First-principles data

Formula	Space group	Case	Theory	Remark	Result
HfZr3O8	I-42m	+1.5% biaxial strain in the (110) plane, other dimensions held	r²SCAN	doubtful	hole eff. mass (directional harmonic avg.) 1.300 mₑ
GaTe	-	two-dimensional (2D) nanosheet	PBEsol+D3	-	hole eff. mass (directional harmonic avg.) 2.242 mₑ; average in-plane Young's modulus of the sheet 59.11 N/m
Mg2CdCaSe4	Cm	+1% biaxial strain in the (001) plane	PBE+D3(BJ)	doubtful	hole eff. mass (directional harmonic avg.) 0.811 mₑ
InGaZnO4	R3m, #160	+2% uniaxial strain along [11-20]	AM05	doubtful	hole eff. mass (directional harmonic avg.) 1.033 mₑ
corundum-type In2O3	R-3c, #167	-1.5% biaxial strain in the (0001) plane	PBE	doubtful	hole eff. mass (directional harmonic avg.) 1.378 mₑ
tetragonal LaOCl	P4/nmm, #129	+4.5% biaxial strain in the (100) plane	LAK	doubtful	hole eff. mass (directional harmonic avg.) 1.419 mₑ
Ba2InNbO6	P4/mmm, #123	-	r²SCAN	doubtful	hole eff. mass (directional harmonic avg.) 0.635 mₑ
AlB5P6	Cm, #8	-	PBE	doubtful: the gap is so narrow that the bands may be inverted	hole eff. mass (directional harmonic avg.) 0.391 mₑ
PbZn5S3Se3	Cm, #8	-	r²SCAN	-	hole eff. mass (directional harmonic avg.) 0.665 mₑ
ZnCr2O4	I41/amd, #141	-	LDA+U	-	hole eff. mass (directional harmonic avg.) 2.013 mₑ; highest spin moment of any atom 2.438 Bohr magnetons
Ga8P3As5	Amm2	-	PBEsol	-	hole eff. mass (directional harmonic avg.) 0.136 mₑ
AlNO4	P3121, #152	-	r²SCAN	doubtful	hole eff. mass (directional harmonic avg.) 6.770 mₑ
In2GaAl2P5	R3m	-	PBEsol	-	hole eff. mass (directional harmonic avg.) 0.255 mₑ; isotropic shear modulus μ (Hill approximation) 39.95 GPa; E_VRH 102.2 GPa; elastic tensor component C11 137.3 GPa; elastic tensor component C12 50.01 GPa
LiPbI3	Pm-3m, #221	-	PBE	-	hole eff. mass (directional harmonic avg.) 0.143 mₑ; isotropic shear modulus μ (Hill approximation) 5.02 GPa; E_VRH 13.53 GPa; elastic tensor component C11 36.62 GPa; elastic tensor component C12 4.01 GPa
ordered Si2.5Ge0.5P4	Cc, #9	-	LAK	-	hole eff. mass (directional harmonic avg.) 1.817 mₑ
wurtzite MgS	-	-	LDA	-	hole eff. mass (directional harmonic avg.) 0.668 mₑ